Compound  Symmetry  Case  Functional  Remark  b(⁹¹Zr) (axial hf coupling, A∥ = a + 2b) [MHz]
monoclinic ZrO2  P21/c  Cl on O's site next to interstitial O, charge -2, spin 1/2, on the O site with 3 Zr at a mean 2.09 Å, about C1 symmetry, nucleus: Zr with 6 O at 2.11 to 2.28 Å and 1 Cl at 2.48 Å, with the most spin  hybrid DFT (HSE06)  hardly checked against measurements for such a metal; the orbital term is left out, and may be large; the isotropic part lacks core polarization  11.4